With r²SCAN+rVV10, we obtain for tris(dimethylamino)silane adsorbed on a full inhibitor layer of butanethiol (bound by BuSH → C4H9S* + ½ H2; 5.7 per nm²) on bare Ru(0001) surface (simulation cell cross-section 1.57 nm²) (remark: not checked against measurements) a molecular adsorption energy (negative if bound) of -0.54 eV.
With HSE06-D3(BJ)//r²SCAN+rVV10, we obtain for the reaction O-H* + LaCp3 → O-La(C5H5)2* + CpH (LaCp3 = tris(cyclopentadienyl)lanthanum) at a full inhibitor layer of (dimethylamino)trimethylsilane (bound by SiMe3(NMe2) + H* → SiC3H9* + C2H7N; 2.8 per nm²), less one molecule per cell, on amorphous SiO₂ surface bearing 4.1 OH groups per nm² (simulation cell cross-section 1.45 nm²) (remark: not checked against measurements; one patch of a glass that a learned potential made; the slab has a lower form) a transition-state energy (relative to the separated reactants) of -0.21 eV, an activation barrier (from the adsorbed state) of 0.82 eV, a shift of the transition-state energy by the inhibitor (inhibited less uninhibited surface, each at its best site) of 0.60 eV, a reaction energy (from the separated reactants to the adsorbed products) of -0.68 eV and a reaction energy (from the separated reactants to the separated products) of -0.47 eV.
With transition-state theory on r²SCAN+rVV10, we obtain for the reaction O-H* + Hf(NO3)4 → O-Hf(NO3)3* + HNO3 at a full inhibitor layer of (dimethylamino)trimethylsilane (bound by SiMe3(NMe2) + H* → SiC3H9* + C2H7N; 2.5 per nm²), less one molecule per cell, on amorphous HfO2 with 6.7 OH per nm² (1.19 nm² cell, gas at 10 Pa) (remark: not checked against measurements; from a constrained structure, not a true saddle; one patch of a glass that a learned potential made; the true top may be higher; with estimated vibrations) a Arrhenius activation energy of the reaction from the adsorbed state (250 °C) of 1.40 eV, a log10 of the prefactor of the reaction from the adsorbed state in s⁻¹ (250 °C) of 13.9, a log10 of the rate constant of the reaction from the adsorbed state in s⁻¹ (250 °C) of 0.4 and a log10 of the reaction probability per collision (250 °C) of -0.2.
Calculations on the reaction [C6H6N]* + MoO2Cl2 → Cl* + [C6H6N]MoO2Cl at a full inhibitor layer of aniline (bound by aniline + OH* → C6H6N* + H2O; 4.9 per nm²), less one molecule per cell, on OH-terminated wurtzite ZnO(0001) with a bridging hydroxyl density of 5.6 nm⁻² (in-plane cell area 1.44 nm², pressure of the gas 10 Pa) with transition-state theory on optB88-vdW//r²SCAN+rVV10 (remark: not checked against measurements; an unconfirmed saddle; the polar slab has an unscreened field; with estimated vibrations) yield a log10 of the net rate per site in s⁻¹, ignoring competing reactions (250 °C) of 2.0, a log10 of the net rate per site in s⁻¹, ignoring competing reactions (400 °C) of 1.3 and a log10 of the net rate per site in s⁻¹, ignoring competing reactions (550 °C) of 0.8.
With transition-state theory on optB88-vdW//r²SCAN+rVV10, we obtain for the reaction [C2H5S]* + MoCl5 → Cl* + [C2H5S]MoCl4* at a full inhibitor layer of diethyl disulfide (bound by Et2S2 → 2 C2H5S*; 2.8 per nm²), less one molecule per cell, on bare TiN(100) (1.78 nm² cell, gas at 10 Pa) (remark: not checked against measurements; from a constrained structure, not a true saddle; with estimated vibrations) a log10 of the reaction probability per collision (400 °C) of 0.0.
With r²SCAN+rVV10, we obtain for the reaction MoO2Cl2 → MoO2Cl* + Cl* at a full inhibitor layer of bis(dimethylamino)dimethylsilane (bound by SiMe2(NMe2)2 → SiC4H12N* + C2H6N*; 1.3 per nm²), less one molecule per cell, on bare cubic TaN(100), distorted (1.54 nm² cell) (remark: the ideal slab's distortion is peculiar to this cell) a reacting Mo-Cl distance at the transition state of 3.80 Å, a reacting Mo-N distance at the transition state of 2.00 Å and a reacting Cl-Ta distance at the transition state of 2.56 Å.
With transition-state theory on HSE06-D3(BJ)//r²SCAN+rVV10, we obtain for H2 adsorbed on Si(100)-(2×1), with one H on each dimer atom, carrying the product of Mo(cht)(CO)3 → Mo(cht)(CO)2* + CO (1.18 nm² cell, gas at 10 Pa) (remark: not checked against measurements) a log10 of the equilibrium fractional coverage by the intact molecule, ignoring reactions (250 °C) of -7.1.
With HSE06-D3(BJ)//r²SCAN+rVV10, we obtain for (cyclopentadienyl)tris(dimethylamido)hafnium adsorbed on hydroxylated rutile SnO₂(110) carrying 4.7 terminal OH per nm² and 4.7 bridging OH per nm² (simulation cell cross-section 1.29 nm²) (remark: not checked against measurements; an electron probably moves on adsorption; sensitive to the slab's thickness) a molecular adsorption energy (negative if bound) of -1.01 eV.
With transition-state theory on optB88-vdW//r²SCAN+rVV10, we obtain for the reaction Ru(chd)(CO)3 → Ru(chd)(CO)2* + CO* (Ru(chd)(CO)3 = tricarbonyl(1,3-cyclohexadiene)ruthenium) at a full inhibitor layer of 3-hexyne (bound by hexyne → C6H9* + ½ H2; 2.7 per nm²), less one molecule per cell, on bare Cu(111) surface (in-plane cell area 1.48 nm², pressure of the gas 10 Pa) (remark: not checked against measurements; the inhibitors move aside, over an unknown barrier; the product can fall back, so it assumes a further step that takes 1 s; with estimated vibrations) a log10 of the net rate per site in s⁻¹, ignoring competing reactions (150 °C) of -3.5, a log10 of the net rate per site in s⁻¹, ignoring competing reactions (250 °C) of -5.6 and a log10 of the net rate per site in s⁻¹, ignoring competing reactions (350 °C) of -7.0.
Calculations on the reaction O-[C4H12NSi]* + MoO2Cl2 → O-MoOCl2(O[C4H12NSi])* at a full inhibitor layer of bis(dimethylamino)dimethylsilane (bound by SiMe2(NMe2)2 + H* → SiC4H12N* + C2H7N; 2.0 per nm²) on amorphous MoO3 with 4.1 OH per nm² (a model of molybdenum's native oxide) (1.46 nm² cell, gas at 10 Pa) with transition-state theory on HSE06-D3(BJ)//r²SCAN+rVV10 (remark: not checked against measurements; one patch of a glass that a learned potential made; with estimated vibrations) yield a log10 of the rate constant of the reaction from the adsorbed state in s⁻¹ (400 °C) of -1.1.
Calculations on the reaction C8H20NSi* → CH2* + C7H18NSi* at a full inhibitor layer of (tert-butyl)(dimethylamino)dimethylsilane (bound by SiMe2(tBu)(NMe2) → SiC8H20N* + ½ H2; 2.0 per nm²) on bare W(110) surface (simulation cell cross-section 1.48 nm²) with transition-state theory on rev-vdW-DF2//r²SCAN+rVV10 (remark: r2SCAN+rVV10 missed its lab check on layers' densities and losses; with estimated vibrations) yield a Arrhenius activation energy of the forward reaction (250 °C) of 0.41 eV, a log10 of the rate constant of the forward reaction in s⁻¹ (250 °C) of 9.1 and a log10 of the forward rate per site in s⁻¹, ignoring the reverse reaction (250 °C) of 9.1.
With optB88-vdW//r²SCAN+rVV10, we obtain for the reaction Ru(dmbd)(CO)3 → C9H9O3Ru* + H* (by C-H scission; Ru(dmbd)(CO)3 = tricarbonyl(2,3-dimethylbutadiene)ruthenium) on bare Pnma-NiSi(010) (b < a, c) (simulation cell cross-section 1.13 nm²) (remark: r2SCAN+rVV10 missed its lab check on barriers; a lower path may exist; the slab has a lower form) a transition-state energy (relative to the separated reactants) of -0.49 eV.